Simulation summary

Q: What does r2SCAN give for a neutral vacancy on the Zr sublattice in ZrRh2Cu [P4/mmm, #123] (calculated in a cell of 32 atoms)?
A: The mean radial shift ⟨Δr⟩ of the defect's first neighbours (negative if inward) is -0.072 Å and the maximum host-atom displacement is 0.081 Å.

Q: What does r2SCAN give for Zr at the Sc position in Sc3RhPt3 [R-3, #148] (16.7% Zr doping)?
A: The lattice parameter a is 12.25 Å, the c is 5.555 Å, the mean dopant-site bond length (CN = 8) is 2.786 Å and the volume change per atom is 0.869 %.

Task: estimate the r2SCAN result for SrLa3Zn2 [P4/mmm, #123].
Answer: lattice parameter a 3.864 Å and c 13.31 Å

Q: What does PET-OMAD-S+D3(BJ) (machine-learned potential) give for the Li4SrAs2 (11-20) surface [R-3m, #166] (8.7 Å thick film)?
A: The E_surf is 1.19 J/m².

Q: What does SCAN+rVV10 give for the (10-11) surface of Ag2Cu3 [R-3m] (9.4 Å film) (remark: doubtful: it includes the strain energy of another functional's geometry)?
A: The E_surf is 1.35 J/m².

Task: estimate the r2SCAN result for a neutral vacancy on the C sublattice (site 1 of 8) in Ta4MoSi3C8 [P3m1, #156] (calculated in a cell of 48 atoms).
Answer: electronic density of states near the Fermi level (within about 0.4 eV) 0.434 states/eV per atom

Task: estimate the rMS-RPBEl result for RbK2OsO4 [I-4m2, #119] (remark: doubtful: it includes the strain energy of another functional's geometry).
Answer: formation energy -1.14 eV per atom

Task: estimate the r2SCAN result for the Y2CuSe (100) surface [Cmcm, #63] (3.9 Å thick film).
Answer: workfunction 2.82 eV

Q: What does PBEsol give for the Ge2Si5 (001) surface [C2/m, #12] (d_slab = 17.6 Å, hydrogen termination)?
A: The E_vac − E_CBM is 3.83 eV.

Q: What does rMS-RPBEl give for Cd at the Cu position in LaNi4Cu [F-43m, #216] (1 of 4 replaced)?
A: The electronic density of states near the Fermi level (within about 0.4 eV) is 0.926 states/eV per atom.

Q: What does HSE06 give for the InGaAlP3 (110) surface [Cmc21, #36] (11.6 Å thick film)?
A: The E_surf is 0.72 J/m².

Task: estimate the HSE06+D3(BJ) result for S at the Se position (site 1 of 5) in ordered MoSe1.25Te0.75 [Cm, #8] (5% S doping).
Answer: computed largest spacing between adjacent energy levels near the Fermi level 1.171 eV and computed electronic gap between occupied and empty levels 1.171 eV

Task: estimate the PET-OMat-S (machine-learned potential) result for Mn substituting for Ti in TiTa6W [Pm-3] (1 in 4).
Answer: substitution energy -0.03 eV

Q: What does r2SCAN give for Mg substituting for Zn (6-fold site) in ScZn2 [P63/mmc] (1 in 24)?
A: The electronic density of states near the Fermi level (within about 0.4 eV) is 0.754 states/eV per atom.

Task: estimate the r2SCAN result for a neutral Si vacancy (next to 4 Ge) in Si2GeSn [R3m] (32-atom cell).
Answer: mean radial shift ⟨Δr⟩ of the defect's first neighbours (negative if inward) 0.012 Å and maximum host-atom displacement 0.369 Å

Q: What does r²SCAN+rVV10 give for the GaAl4As4Sb (100) surface [I-4m2, #119] (4.1 Å thick film)?
A: The ionization potential is 5.27 eV.